Calculations on a neutral As self-interstitial (Asᵢ) in SrPtCuAs₂ (space group P4/nmm) (calculated in a cell of 30 atoms) with r2SCAN yield an average DOS within approximately ±0.4 eV of the Fermi level of 0.275 states/eV per atom. Calculations on La₃Al₄Ge₂ (space group C2/m) with r2SCAN yield an average DOS within approximately ±0.2 eV of the Fermi level of 0.346 states/eV per atom.